Simulation summary

Mo1 S1 Se1 in P-6m2, P-on-S substitution, 1 out of 8 by PBE+D3(BJ) -> lattice parameter a 3.222 Å, unit-cell parameter c 12.14 Å, mean dopant-site bond length (CN = 3) 2.427 Å, volumetric strain based on volume per atom -1.207 %
As2 Ge2 Te5 in P-3m1, Bi-on-Te substitution (next to 6 Ge), 5% Bi-doped by rev-vdW-DF2 -> lattice parameter a 4.141 Å, unit-cell parameter c 16.63 Å, mean dopant-site bond length (CN = 6) 2.958 Å, volumetric strain based on volume per atom -0.540 %
Mo4 Se1 Te7 in P3m1, Sb-on-Te substitution (site 6 of 7), 4.76% Sb-doped by rev-vdW-DF2 -> lattice parameter a 3.511 Å, unit-cell parameter c 27.45 Å, mean dopant-site bond length (CN = 3) 2.738 Å, volumetric strain based on volume per atom -1.105 %
Ga1 In1 N2 in Pmc2_1 by DFT-PBE -> lattice parameter a 3.376 Å, unit-cell edge length b 5.904 Å, unit-cell parameter c 5.506 Å, density ρ 6.431 g/cm3, mean distance to the closest neighbouring atom 2.021 Å, minimum interatomic distance 1.963 Å
Al1 Ga3 In2 N6 in P3m1, Zn-on-In substitution (site 2 of 2), 1 out of 8 by DFT-PBEsol -> lattice parameter a 3.255 Å, unit-cell parameter c 16.18 Å, mean dopant-site bond length (CN = 4) 1.997 Å, volumetric strain based on volume per atom -1.396 %
Ga1 In7 Se8 in Pm, P-on-Se substitution (site 8 of 8), 6.25% P-doped by PBE+D3(BJ) -> lattice parameter a 6.967 Å, unit-cell edge length b 4.016 Å, unit-cell parameter c 16.37 Å, mean dopant-site bond length (CN = 3) 2.512 Å, volumetric strain based on volume per atom -0.875 %
Hf1 Si2 Ti1 in Pmc2_1, Zr-on-Ti substitution, 12.5% Zr-doped by DFT-PBE -> lattice parameter a 3.728 Å, unit-cell edge length b 5.166 Å, unit-cell parameter c 6.782 Å, mean dopant-site bond length (CN = 7) 2.756 Å, volumetric strain based on volume per atom 1.079 %
Zr2CN in P-3m1, P substituting for C (site 2 of 2), 1 in 9 by DFT-PBE -> lattice parameter a 3.320 Å, unit-cell parameter c 16.21 Å, mean dopant-site bond length (CN = 6) 2.487 Å, volumetric strain based on volume per atom 2.136 %
Ge1 Sn1 in F-43m, Al-on-Sn substitution, 12.5% Al-doped by DFT-PBEsol -> lattice parameter a 6.056 Å, mean dopant-site bond length (CN = 4) 2.502 Å, volumetric strain based on volume per atom -2.592 %
Au2 Bi1 In1 in P-6m2, Al-on-In substitution, 1 out of 8 by DFT-r2SCAN -> lattice parameter a 4.432 Å, unit-cell parameter c 5.622 Å, mean dopant-site bond length (CN = 6) 2.747 Å, volumetric strain based on volume per atom -0.924 %
L10 FeNi in P4/mmm by DFT-PBEsol -> lattice parameter a 2.474 Å, unit-cell parameter c 3.526 Å, density ρ 8.816 g/cm3, mean distance to the closest neighbouring atom 2.474 Å, minimum interatomic distance 2.474 Å [measured: a = 2.533, c = 3.582 Å (tetrataenite, tetraauricupride type, primitive tetragonal cell, Z=1); FeNi (tetrataenite, P4/mmm): density 8.275 g/cm³ (calculated from cell)]
4H-ZnS by DFT-PBE -> lattice parameter a 3.848 Å, unit-cell parameter c 12.60 Å, density ρ 4.006 g/cm3, mean distance to the closest neighbouring atom 2.358 Å, minimum interatomic distance 2.357 Å [measured: a = 3.82, c = 12.48 Å (4H); ZnS (phase not stated): density 4.1 g/cm³ (Ag-activated, small amount)]
N4 Nb2 Ta1 Zr1 in P-6m2 by DFT-r2SCAN -> lattice parameter a 3.008 Å, unit-cell parameter c 11.18 Å
rocksalt NaF, Ag-on-Na substitution, 1 out of 16 by DFT-PBEsol -> lattice parameter a 4.656 Å, mean dopant-site bond length (CN = 6) 2.412 Å, volumetric strain based on volume per atom 1.541 %
K2 Te1 in Immm, Sb-on-Te substitution, biaxial ε∥ = +1% on (110), doping level 1/8 by DFT-PBE -> lattice parameter a 5.762 Å, unit-cell edge length b 5.885 Å, unit-cell parameter c 8.322 Å, mean dopant-site bond length (CN = 8) 3.621 Å, volumetric strain based on volume per atom 0.058 %
In4 N1 P2 Sb1 in P-4m2 by DFT-PBE -> lattice parameter a 4.184 Å, unit-cell parameter c 11.66 Å